We ran r²SCAN ΔSCF on r²SCAN+rVV10 geometries on a surface Hf atom (bonded to 6 O, and to S of the adsorbate; 1.4 Å below the adsorbate-free surface's top heavy atom) beside intact adsorbed thiophene on clean monoclinic HfO2(-111) surface (adsorbate coverage of 0.76 per nm²) (remark: its lab check passed, but had no case like this; its calibration, in a metal, may not carry over; less sure for a transition metal in a compound) and found that its Hf 4f7/2 core-level binding energy (CLBE, from the surface's pre-adsorption vacuum level, aligned to one measured peak) is 21.66 eV.